First-principles data

formula; symmetry; method; remark; result
Br17 Li10 Sc3 Te1; P2/m, #10; r2SCAN, of the electrons alone, at long wavelengths; -; "refractive index 1.894; birefringence 0.065"
Be4 C3 V1; R-3m, #166; r2SCAN; the magnetic order is undecided; "largest atomic moment 0.63 μB; magnetisation 0.14 T; size of the spin polarisation at Fermi level 11 %; lead of parallel spins over the best other order 1 meV per magnetic atom"
Ca1 F6 Ge1; R-3, #148; HSE06; -; calculated least direct gap 9.03 eV
Na2ZnTiSe4; I-4; r2SCAN+rVV10; -; volume 26.9 Å³ per atom
Pa2Ru3Ga; P63/mmc; r2SCAN; -; "density 13.14 g/cm³; energy above competing phases 110 meV/atom; cohesive energy 6.27 eV/atom; states at Fermi level 0.78 per eV per atom"
Ir3 N1 Zr5; P4/mmm, #123; r2SCAN; -; magnetic moment 0.00 μB per atom
Ag1 Cu4 Ti1; F-43m, #216; r2SCAN; -; "density 8.62 g/cm³; energy above competing phases 42 meV/atom; cohesive energy 3.89 eV/atom; states at Fermi level 0.82 per eV per atom"
TiSb12O20; I23; r2SCAN; -; "density-of-states mass of the electrons 3.13 mₑ; electron mass in the lightest direction 1.01 mₑ; electron mass in the heaviest direction 1.01 mₑ; electrons' distance to the next band at their edge 0.01 eV; density-of-states mass of the holes 3.24 mₑ; hole mass in the lightest direction 1.68 mₑ"
Ge3 S7 Se5 Zn6; P1, #1; r2SCAN; -; volume 22.2 Å³ per atom
orthorhombic cobalt ditelluride; -; r2SCAN+rVV10; -; "largest atomic moment 1.15 μB; magnetisation 0.18 T; size of the spin polarisation at Fermi level 100 %; lead of parallel spins over the best other order 87 meV per magnetic atom"
Zn2P2Se6 (zinc phosphorus triselenide); P-31m, #162; rev-vdW-DF2; -; volume 22.9 Å³ per atom
CuV2S4; Fd-3m; r2SCAN; -; magnetic moment 0.43 μB per atom
Ca1 H1 Nb1 O4; Pc, #7; r2SCAN; -; "hydrostatic piezoelectric coefficient 9.0 pC/N; largest piezoelectric shear coefficient 60.4 pC/N; largest coupling of a shear thickness vibration 34.3 %"
t-barium tetrafluorostannate; -; r2SCAN with independent particles and HSE06's gap, where absorption reaches 1 per μm; by direct transitions alone, 0.04 eV above the indirect gap; photon energy at which absorption reaches 1 per μm 4.62 eV
Ge4 S1 Se1 Te2; Cm, #8; HSE06; -; calculated least direct gap 0.94 eV
AgPd3O3; Pmm2; isotropic Eliashberg theory in PBEsol; -; superconducting temperature by isotropic Eliashberg theory 0.0 K
Ag4 Ca1 Mg2; I4/mmm, #139; r2SCAN; -; volume 20.3 Å³ per atom
K2 Pb2 Se3; R3, #146; a learned potential, harmonic, on a structure that the potential relaxed and DFT didn't; -; "lowest optical phonon at Γ (negative if imaginary) by a learned potential 31 cm⁻¹; highest phonon at Γ without the LO shift by a learned potential 164 cm⁻¹; lowest phonon among the waves that double the cell (negative if imaginary) by a learned potential 19 cm⁻¹; most imaginary phonon (negative, or 0 if there is none) by a learned potential 0 cm⁻¹; top of the phonon spectrum by a learned potential 182 cm⁻¹; mean phonon frequency by a learned potential 99 cm⁻¹"
K1 Na1 O3 Ti1; C2/c, #15; HSE06; -; formation energy -2.54 eV per atom
Ca1 N1 Sr1; R3m, #160; PBEsol; -; resistivity at 300 K of a square wire 8 nm wide 28.9 μΩ cm
CsKO; P4/nmm; r2SCAN+rVV10; -; volume 23.6 Å³ per atom
B4 Hf3 Sc1 Sn2; P3m1, #156; r2SCAN; -; volume 14.7 Å³ per atom
CaN2 (calcium diazenide); I4/mmm, #139; r2SCAN; -; "density 2.98 g/cm³; states at Fermi level 0.42 per eV per atom"
chalcopyrite CuBSe2; I-42d, #122; r2SCAN+rVV10; -; volume 16.7 Å³ per atom